Crystal & Case & Functional & Number of hydrogen bonds donated to outer-sphere water molecules & H-bond count with outer waters (solute as acceptor) \\
\hline
[GaF$_3$(OH)(H$_2$O)$_2$]⁻(aq) & octahedrally coordinated, singlet spin state & B3LYP-D4/C-PCM with 12 explicit outer waters & 4 & 8 \\